CsFeCrTe3 (Cmcm) by r²SCAN+rVV10 (remark: the magnetic order is undecided) → maximum local magnetic moment 3.39 Bohr magnetons, saturation magnetization 0.00 T, absolute spin polarisation at the Fermi level 0.0 %
TlF (thallium fluoride) (P4/nmm, no. 129) by DFT (PBE) → ρ 6.67 g/cm³, energy relative to competing phases -306 meV/atom, E<sub>coh</sub> per atom 3.32 eV per atom [measured: TlF (Pbcm): density 8.23 g/cm³ (277 K), cohesive energy 582 kJ/mol (heats of formation)]